| Formula | System | Functional | Remark | Nuclear quadrupole coupling constant C_Q of ¹⁷O [MHz] | Electric field gradient asymmetry parameter |
|---|---|---|---|---|---|
| InGaZnO₄ in the amorphous state | O atom (bonded to 2 In and 1 Ga at 1.84 to 2.14 Å), pristine, quenched model 3 | r2SCAN | such values missed their lab check; a learned potential made the glass | 5.33 | 0.41 |